zinc blende AlP, (001) plane strained biaxially by +1.5%
functional: DFT (PBEsol)
hole mass (harmonic mean over directions): 0.334 m_e
energy relative to the unstrained cell: 3.499 meV/atom
mean in-plane stress, positive in tension: 1.801 GPa

rock-salt BaTe (Fm-3m), +1.5% uniaxial strain along [110]
functional: DFT (PBEsol)
hole mass (harmonic mean over directions): 0.365 m_e
shear modulus (Hill average): 17.68 GPa
Young's modulus (Hill average): 44.66 GPa
energy relative to the unstrained cell: 0.978 meV/atom
uniaxial stress, positive in tension: 0.524 GPa